First-principles data

With PET-OMAD-S (machine-learned potential), we obtain for ordered Sc0.8In0.2N (I4/m, tetragonal) an isotropic shear modulus μ (Hill approximation) of 134.6 GPa, an aggregate Young's modulus Y (VRH) of 328.9 GPa, a C11 of 366.5 GPa, a C12 of 111.9 GPa, a C13 of 113.4 GPa and a C33 of 362.4 GPa.
With PET-OMAD-S (machine-learned potential), we obtain for cotunnite (PbCl2) (Pnma, orthorhombic) (P = 4 GPa) an isotropic shear modulus μ (Hill approximation) of 14.90 GPa, an aggregate Young's modulus Y (VRH) of 40.97 GPa, a VRH Poisson's ratio of 0.374, a longitudinal sound speed in the polycrystalline material of 3.338 km s⁻¹, a transverse acoustic velocity vT in polycrystalline form of 1.496 km s⁻¹ and a Debye temperature from elastic wave velocities of 176.4 K. Experiment gives PbCl2 (orthorhombic, Pnma) at ambient pressure a shear modulus of 10.24 GPa (single crystal, 298 K, isotropic Hill average from single-crystal elastic constants, Brillouin scattering), a Poisson's ratio of 0.342 (298 K, Hill average of single-crystal constants, Brillouin scattering elastic constants), a longitudinal speed of sound of 2.698 km/s (298 K, isotropic Hill average from single-crystal constants, Brillouin scattering elastic constants), a transverse speed of sound of 1.323 km/s (298 K, isotropic Hill average from single-crystal constants, Brillouin scattering elastic constants) and a Debye temperature of 148.7 K (298 K, from elastic constants, from Hill average velocities, Brillouin scattering elastic constants).
Calculations on Nb7Au (P4/mmm, tetragonal) with GFN1-xTB (tight binding) yield an isotropic shear modulus μ (Hill approximation) of 39.11 GPa, an aggregate Young's modulus Y (VRH) of 105.4 GPa, a C11 of 136.9 GPa, a C12 of 94.79 GPa, a C13 of 108.1 GPa and a C33 of 151.2 GPa.
Calculations on Au6Zn2Cu (P-1, triclinic) with PET-MAD-S 1.6 (machine-learned potential) (remark: doubtful) yield an isotropic shear modulus μ (Hill approximation) of 20.04 GPa, an aggregate Young's modulus Y (VRH) of 56.83 GPa, a highest phonon frequency at q = 0 for the cell used in the calculation of 171.2 cm-1, a VRH Poisson's ratio of 0.418, a longitudinal sound speed in the polycrystalline material of 3.009 km s⁻¹ and a transverse acoustic velocity vT in polycrystalline form of 1.131 km s⁻¹.
Calculations on Al7P3As4 (R3m, rhombohedral) with PET-OMAD-S (machine-learned potential) yield an isotropic shear modulus μ (Hill approximation) of 38.81 GPa, an aggregate Young's modulus Y (VRH) of 99.09 GPa, a C11 of 133.7 GPa, a C12 of 48.32 GPa, a C13 of 39.57 GPa and a C33 of 142.8 GPa.
Calculations on Ba2NbO4 (I4/mmm, tetragonal) with MACE-MPA-0 (machine-learned potential) yield an isotropic shear modulus μ (Hill approximation) of 43.59 GPa, an aggregate Young's modulus Y (VRH) of 110.6 GPa, a C11 of 170.7 GPa, a C12 of 35.73 GPa, a C13 of 49.00 GPa and a C33 of 114.5 GPa.
Calculations on BaLi2Te2 (I4/mmm, tetragonal) with PET-OMat-S+D3(BJ) (machine-learned potential) yield an isotropic shear modulus μ (Hill approximation) of 17.99 GPa, an aggregate Young's modulus Y (VRH) of 45.70 GPa, a C11 of 66.54 GPa, a C12 of 11.51 GPa, a C13 of 21.27 GPa and a C33 of 57.01 GPa.
Calculations on ordered Hg0.2Cd0.8S0.2Te0.8 (R3m, rhombohedral) with DFT-PBEsol yield an isotropic shear modulus μ (Hill approximation) of 14.13 GPa, an aggregate Young's modulus Y (VRH) of 38.26 GPa, a C11 of 66.04 GPa, a C12 of 33.77 GPa, a C13 of 30.14 GPa and a C33 of 71.88 GPa.
With SevenNet-0 (machine-learned potential), we obtain for ScCo3Al2 (P4/mmm, tetragonal) an isotropic shear modulus μ (Hill approximation) of 64.67 GPa, an aggregate Young's modulus Y (VRH) of 173.3 GPa, a C11 of 282.5 GPa, a C12 of 160.7 GPa, a C13 of 164.0 GPa and a C33 of 171.7 GPa.
Calculations on AgInGeO4 (I-4, tetragonal) with DFT-PBEsol yield an isotropic shear modulus μ (Hill approximation) of 12.06 GPa, an aggregate Young's modulus Y (VRH) of 33.94 GPa, a C11 of 91.94 GPa, a C12 of 67.32 GPa and a C13 of 57.88 GPa.
Calculations on LaCu (Pnma, orthorhombic) with PET-OMAD-S (machine-learned potential) (remark: doubtful: it relaxed to a cell whose proportions differ from the given one's by over 8%) yield an isotropic shear modulus μ (Hill approximation) of 13.66 GPa, an aggregate Young's modulus Y (VRH) of 38.03 GPa, a VRH Poisson's ratio of 0.392, a longitudinal sound speed in the polycrystalline material of 3.262 km s⁻¹, a transverse acoustic velocity vT in polycrystalline form of 1.376 km s⁻¹ and a Debye temperature from elastic wave velocities of 162.2 K.
With SevenNet-l3i5 (machine-learned potential), we obtain for Ag5AuO4 (C2/m) (remark: doubtful: it relaxed to a cell whose proportions differ from the given one's by over 8%) an isotropic shear modulus μ (Hill approximation) of 5.30 GPa, an aggregate Young's modulus Y (VRH) of 15.14 GPa, a highest phonon frequency at q = 0 for the cell used in the calculation of 510.2 cm-1, a mixing energy relative to Au3O2 and Ag3O2 in the R-3m structure of -8.329 meV per atom, a VRH Poisson's ratio of 0.427 and a longitudinal sound speed in the polycrystalline material of 2.388 km s⁻¹.